transition-state theory on optB88-vdW//r²SCAN+rVV10 gives TaCl5 adsorbed on a full inhibitor layer of aniline (bound by aniline → C6H6N* + ½ H2; 2.7 per nm²) on bare tungsten(110) (1.48 nm² supercell) (remark: not checked against measurements; with estimated vibrations) an E_a(molecular desorption, 400 °C) in the Arrhenius rate law of 1.09 eV, a log10(k_des/s⁻¹) for molecular desorption at 250 °C of 7.3, a log10(k_des/s⁻¹) for molecular desorption at 400 °C of 9.6 and a log10(k_des/s⁻¹) for molecular desorption at 550 °C of 11.1.
transition-state theory on r²SCAN+rVV10 gives bis(ethylcyclopentadienyl)ruthenium adsorbed on a full inhibitor layer of (dimethylamino)trimethylsilane (bound by SiMe3(NMe2) → SiC5H14N* + ½ H2; 2.0 per nm²), less one molecule per cell, on bare Rh(111) (0.99 nm² cell) (remark: not checked against measurements; crowded by its periodic images; r2SCAN+rVV10's magnetism here may be an artefact; with estimated vibrations) an E_a(molecular desorption, 250 °C) in the Arrhenius rate law of 1.09 eV, a log10(A_des / s⁻¹) for molecular desorption at 250 °C of 18.2, a log10(k_des/s⁻¹) for molecular desorption at 150 °C of 5.3, a log10(k_des/s⁻¹) for molecular desorption at 250 °C of 7.8 and a log10(k_des/s⁻¹) for molecular desorption at 350 °C of 9.4.
transition-state theory on r²SCAN+rVV10 gives Mo(CO)6 adsorbed on a full inhibitor layer of trichloro(propyl)silane (bound by Si(nPr)Cl3 → SiC3H7Cl2* + Cl*; 1.7 per nm²) on TiN (100), bare (1.78 nm² supercell) (remark: not checked against measurements; with estimated vibrations) an E_a(molecular desorption, 250 °C) in the Arrhenius rate law of 1.11 eV, a log10(A_des / s⁻¹) for molecular desorption at 250 °C of 18.9, a log10(k_des/s⁻¹) for molecular desorption at 150 °C of 5.6, a log10(k_des/s⁻¹) for molecular desorption at 250 °C of 8.2 and a log10(k_des/s⁻¹) for molecular desorption at 350 °C of 9.9.
transition-state theory on optB88-vdW//r²SCAN+rVV10 gives dicarbonyl(methylcyclopentadienyl)(nitrosyl)molybdenum adsorbed on amorphous WO3 with 4.1 OH per nm² (a model of tungsten's native oxide) (1.46 nm² cell) (remark: not checked against measurements; one patch of a glass that a learned potential made) an E_a(molecular desorption, 250 °C) in the Arrhenius rate law of 0.88 eV, a log10(k_des/s⁻¹) for molecular desorption at 150 °C of 7.4, a log10(k_des/s⁻¹) for molecular desorption at 250 °C of 9.5, a log10(k_des/s⁻¹) for molecular desorption at 350 °C of 10.8 and a log10(k_des/s⁻¹) for molecular desorption at 450 °C of 11.8.
transition-state theory on rev-vdW-DF2//r²SCAN+rVV10 gives H2 adsorbed on a full inhibitor layer of acetylacetone (enol) (bound by Hacac + OH* → C5H7O2* + H2O; 2.5 per nm²) on model Ru native oxide: disordered RuO2 overlayer on Ru(0001), 3.8 OH per nm² (1.57 nm² supercell) (remark: r2SCAN+rVV10 missed its lab check on layers' densities and losses; its electronic state is in doubt; may be too slow, as its settled product isn't used; one patch of a glass that a learned potential made) an E_a(molecular desorption, 250 °C) in the Arrhenius rate law of 0.01 eV, a log10(k_des/s⁻¹) for molecular desorption at 150 °C of 12.7, a log10(k_des/s⁻¹) for molecular desorption at 250 °C of 12.8, a log10(k_des/s⁻¹) for molecular desorption at 350 °C of 12.8 and a log10(k_des/s⁻¹) for molecular desorption at 450 °C of 12.8.
transition-state theory on optB88-vdW//r²SCAN+rVV10 predicts that dicarbonyl(cyclopentadienyl)(ethyl)ruthenium adsorbed on a full inhibitor layer of bis(dimethylamino)dimethylsilane (bound by SiMe2(NMe2)2 + H* → SiC4H12N* + C2H7N; 2.1 per nm²) on non-crystalline SiO2 with 4.1 surface OH groups per square nanometer (1.45 nm² supercell) (remark: not checked against measurements; one patch of a glass that a learned potential made; the slab has a lower form; with estimated vibrations) has an E_a(molecular desorption, 250 °C) in the Arrhenius rate law of 0.90 eV, a log10(k_des/s⁻¹) for molecular desorption at 150 °C of 7.2, a log10(k_des/s⁻¹) for molecular desorption at 250 °C of 9.2 and a log10(k_des/s⁻¹) for molecular desorption at 350 °C of 10.6.
transition-state theory on ωB97M-V//r²SCAN+rVV10 gives tetrakis(ethylmethylamido)hafnium adsorbed on amorphous HfO2 with 6.7 OH per nm² (1.19 nm² cell) (remark: not checked against measurements; crowded by its periodic images; includes a rearrangement of the surface; one patch of a glass that a learned potential made) an E_a(molecular desorption, 250 °C) in the Arrhenius rate law of 2.25 eV, a log10(k_des/s⁻¹) for molecular desorption at 150 °C of -3.5, a log10(k_des/s⁻¹) for molecular desorption at 250 °C of 1.6, a log10(k_des/s⁻¹) for molecular desorption at 350 °C of 5.1 and a log10(k_des/s⁻¹) for molecular desorption at 450 °C of 7.6.
transition-state theory on optB88-vdW//r²SCAN+rVV10 gives MoCl5 adsorbed on bare cubic TaN(100), distorted (1.54 nm² cell) (remark: not checked against measurements; a structure isn't fully relaxed; includes a rearrangement of the surface; its electronic state is in doubt; the ideal slab's distortion is peculiar to this cell) an E_a(molecular desorption, 250 °C) in the Arrhenius rate law of 7.37 eV, a log10(k_des/s⁻¹) for molecular desorption at 150 °C of -68.4, a log10(k_des/s⁻¹) for molecular desorption at 250 °C of -51.6, a log10(k_des/s⁻¹) for molecular desorption at 350 °C of -40.2 and a log10(k_des/s⁻¹) for molecular desorption at 450 °C of -32.0.
transition-state theory on r²SCAN+rVV10 predicts that MoF6 adsorbed on a full inhibitor layer of butanethiol (bound by BuSH → C4H9S* + ½ H2; 5.9 per nm²), less one molecule per cell, on bare Mo(110) (1.54 nm² cell) (remark: not checked against measurements; with estimated vibrations) has an E_a(molecular desorption, 400 °C) in the Arrhenius rate law of 2.36 eV, a log10(A_des / s⁻¹) for molecular desorption at 400 °C of 16.2, a log10(k_des/s⁻¹) for molecular desorption at 250 °C of -6.6, a log10(k_des/s⁻¹) for molecular desorption at 400 °C of -1.4 and a log10(k_des/s⁻¹) for molecular desorption at 550 °C of 1.8.
transition-state theory on r²SCAN+rVV10 gives tricarbonyl(trimethylenemethane)ruthenium adsorbed on a full inhibitor layer of phenol (bound by phenol → C6H5O* + H*; 1.7 per nm²), less one molecule per cell, on amorphous Si3N4 surface with 4.3 NH2 nm⁻² and 4.3 NH nm⁻² (1.16 nm² supercell) (remark: not checked against measurements; one patch of a glass that a learned potential made; the slab has a lower form; with estimated vibrations) an E_a(molecular desorption, 250 °C) in the Arrhenius rate law of 0.63 eV, a log10(A_des / s⁻¹) for molecular desorption at 250 °C of 17.6, a log10(k_des/s⁻¹) for molecular desorption at 150 °C of 10.1, a log10(k_des/s⁻¹) for molecular desorption at 250 °C of 11.5 and a log10(k_des/s⁻¹) for molecular desorption at 350 °C of 12.5.
transition-state theory on ωB97M-V//r²SCAN+rVV10 predicts that MoO2Cl2 adsorbed on a full inhibitor layer of trimethoxy(phenyl)silane (bound by SiPh(OMe)3 + H* → SiC8H11O2* + CH4O; 1.8 per nm²) on non-crystalline Al2O3 with 7.2 surface OH groups per square nanometer (1.11 nm² supercell) (remark: not checked against measurements; one patch of a glass that a learned potential made; the slab has a lower form; with estimated vibrations) has an E_a(molecular desorption, 400 °C) in the Arrhenius rate law of 0.84 eV, a log10(k_des/s⁻¹) for molecular desorption at 250 °C of 10.4 and a log10(k_des/s⁻¹) for molecular desorption at 400 °C of 12.2.
transition-state theory on r²SCAN+rVV10 gives (2,4-dimethylpentadienyl)(ethylcyclopentadienyl)ruthenium adsorbed on a full inhibitor layer of acetylacetone (enol) (bound by Hacac → C5H7O2* + ½ H2; 2.7 per nm²), less one molecule per cell, on bare copper(111) (1.48 nm² supercell) (remark: not checked against measurements; with estimated vibrations) an E_a(molecular desorption, 250 °C) in the Arrhenius rate law of 1.03 eV, a log10(A_des / s⁻¹) for molecular desorption at 250 °C of 18.9, a log10(k_des/s⁻¹) for molecular desorption at 150 °C of 6.5, a log10(k_des/s⁻¹) for molecular desorption at 250 °C of 8.9 and a log10(k_des/s⁻¹) for molecular desorption at 350 °C of 10.5.